Computed values

HSE06 predicts that Ca3CoC4 (C2/m) (-1% biaxial strain in the (100) plane) has a N(E) within ~0.2 eV of E_F of 0.216 states/eV per atom.